First-principles data

NbSe₂, arsenic atom occupying a selenium lattice site (AsSe) in a sheet, with 12.5% arsenic and -0.75% equibiaxial strain in the sheet plane
functional: DFT-LDA
thickness between the outermost atoms: 3.379 Å
avg. dopant–NN distance (3 neighbors): 2.532 Å
areal strain based on area per atom: 0.000 %

wurtzite CGe in P6₃mc, (101̄0)-oriented surface, H-passivated thin film, t = 11.2 Å
functional: DFT-LDA
ionisation energy: 4.43 eV

monoclinic Mo₂S₃Se₃W in Cm
functional: PBE+D3(BJ)
hole effective mass (harmonic mean over directions): 0.766 m0

VTaO4 in I-4m2
functional: SevenNet-l3i5 (machine-learned potential)
remark: without LO-TO splitting
maximum zone-center phonon frequency (no LO-TO splitting): 549 cm-1